Calculated properties

* EuBrI (Pnma), neutral Va(Br), 24-atom cell, from the pure elements: PBEsol formation energy E_f 3.69 eV
* Fe6Al2B (P-62m), neutral N(i), 27-atom cell, from the pure elements: HSE06 (remark: doubtful: it includes the strain energy of another functional's geometry) formation energy E_f 1.28 eV
* Mg2MnI6, neutral Va(Mn) in a sheet, 36-atom cell, from the pure elements: PBEsol formation energy E_f 2.15 eV
* NiAuSn4 (P4/mmm), neutral C(i), 24-atom cell, from the pure elements: HSE06 (remark: doubtful: it includes the strain energy of another functional's geometry) formation energy E_f 3.59 eV